DFT results

- In2AlPAs2 (space group I-4m2), on the lattice of In2GaPAs2: PBE bulk modulus 56 GPa
- Pb2ZnN2 (space group I4/mmm): PBEsol volume 17.9 Å³/atom
- Sb2O3 (space group P-42_1c): PBE+D3(BJ) (remark: doubtful: it includes the strain energy of another functional's geometry) formation energy -1.28 eV/atom; vs expt.: Sb4O6 (phase not stated): formation enthalpy -344 kcal/mol (298 K)
- AuCuSn8 (space group C222), (001) plane strained biaxially by -1%: PBE (remark: doubtful) strain normal to the (001) plane 0.860 %
- ordered Ga0.5Al0.5N (space group P3m1): PBEsol bulk modulus 197 GPa
- 8H-ZnS, uniaxial strain ε = +3% along [0001]: LDA energy relative to the unstrained cell 6.530 meV/atom, uniaxial stress, positive in tension 3.740 GPa
- PbCd2S3 (space group Cc), uniaxial strain ε = -2.4% along [010]: HSE06@PBE theoretical smallest direct gap 2.750 eV
- YScGaN3 (space group P3m1): PBEsol elastic Debye temperature 547.6 K